Computed values

LDA run on Al1 Ir1 Mn1 Ta1 in F4̄3m, no. 216, +1.5% uniaxial deformation along [111], cell otherwise fixed finished: lowest optical-branch frequency at the BZ center (negative for an imaginary mode) = 165.0 cm^-1